Calculated properties

According to RPBE, migration of the Pd_Cu–V_Cu pair in Cu (copper) (space group Fm-3m) (path: the lowest for long-range travel) has an Em of 0.85 eV. At the HSE06 on r2SCAN geometries level, an O atom (bonded to 1 In, 1 Ga and 2 Zn at 1.95 to 2.16 Å) in non-crystalline In–Ga–Zn oxide with [In]:[Ga]:[Zn] = 1:1:2 (defect-free, quenched sample 2) (remark: such values missed their lab check; a learned potential made the glass) shows an electric quadrupole coupling constant C_Q of the O-17 nucleus of -2.52 MHz. According to r2SCAN+rVV10//rev-vdW-DF2, Al-terminated Al3Ti(110) slab with adsorbed cyclo[CCCHCHCH] (remark: the same calculation in rev-vdW-DF2 missed its lab check) has a reaction energy of formation from gaseous CH4 and gaseous H2 of 6.63 eV. At the harmonic transition-state theory on RPBE//rev-vdW-DF2 level, Si2H6* → SiH3SiH2* + H* on Si-terminated C54-TiSi2(111) with preadsorbed N(CH3)2 at 3.7 nm⁻² (1.36 nm² cell) (remark: an adsorbed state may be short-lived; it may split as it lands; the layer rearranges into a higher form than its reference, and a lower one may exist; the barrier may be far too high, as the top wasn't joined to the reactant; no saddle, as the path falls straight to the products; the reactant is unbound in this method, so this means little) shows a log10 of the forward rate constant in s⁻¹ at 200 °C of -8.2, a log10 of the forward rate constant in s⁻¹ at 300 °C of -5.1 and a log10 of the forward rate constant in s⁻¹ at 400 °C of -2.8. At the PBEsol on r2SCAN geometries level, one impact of a neutral 50 eV Ar atom on H-terminated Si(100)-(2×1) (one H per dimer atom) (incident along the normal, on a line that passes 1.92 Å from Si 1.2 Å below the top and 0.14 Å from Si 2.5 Å below the top, slab at 0 K, at the moment of the greatest force on the projectile) (remark: not checked against measurements; one trajectory, not a mean) shows a PE vs. resting slab + distant projectile of 23.41 eV. At the PBEsol on r2SCAN+rVV10 geometries level, a rutile-based superlattice of TiO2 and SiO2 layered parallel to the (101) plane (2 and 1 cation planes in turn, stress-free, space group P21/c, the ideal rutile cell's axes) (remark: not checked against measurements) shows an average a-axis dynamical effective charge of titanium of 5.35 e, a mean Born effective charge Z*bb of Ti of 5.77 e, a ⟨Z*cc⟩ of Ti of 6.24 e, an average a-axis dynamical effective charge of silicon of 4.31 e, a mean Born effective charge Z*bb of Si of 4.27 e and a ⟨Z*cc⟩ of Si of 5.45 e. At the RPBE-D3(0) on r2SCAN+rVV10 geometries level, one NO molecule on free-standing nanoporous monolayer h-BN (one six-atom ring removed, 6 rim atoms each terminated by one H) (in its physisorption well) (remark: the molecule can also react with the sheet) shows a net magnetic moment of 1 Bohr magnetons. According to rev-vdW-DF2//r2SCAN+rVV10, the ligand transfer O* + SF4 → O-SF3* + F*, which hands F to a top W atom (originally bonded to 5 O) on pristine monoclinic WO3(001) (1.08 nm² cell) (remark: not checked against measurements; a higher saddle may lie on the way; a lower path may exist) has a reaction barrier with respect to the adsorbed reactant of 1.21 eV, a relative energy of the transition state, with the separated reactants as zero of 0.44 eV, a backward reaction barrier of 0.60 eV and a largest cumulative energy rise between any state and a later one on the reaction pathway of 1.21 eV.